With DFT (r2SCAN), we obtain for ReAlGe (space group P4/nmm) a net magnetic moment μ of 0.00 Bohr magnetons per atom.

Calculations on Ag₄TeSe₅ (space group P1) with DFT (r2SCAN) yield a net magnetic moment μ of 0.00 Bohr magnetons per atom.

Calculations on K₂PtO₂ (space group Immm) with HSE06+D3 yield a net magnetic moment μ of 0.00 Bohr magnetons per atom.

With DFT (PBEsol), we obtain for LaPd₅ (space group P6/mmm) a net magnetic moment μ of 0.00 Bohr magnetons per atom.

Calculations on Cs2AgCd (space group Cmcm) with DFT (r2SCAN) yield a net magnetic moment μ of 0.00 Bohr magnetons per atom.

Calculations on B2 MgTl with DFT (r2SCAN) yield a net magnetic moment μ of 0.00 Bohr magnetons per atom.

Calculations on Y₃Ru₂Hg (space group P4/mmm) with r²SCAN+rVV10 yield a net magnetic moment μ of 0.00 Bohr magnetons per atom.

Calculations on SbTe₂ (space group P3̄m1) with vdW-DF3-opt2 yield a net magnetic moment μ of 0.00 Bohr magnetons per atom.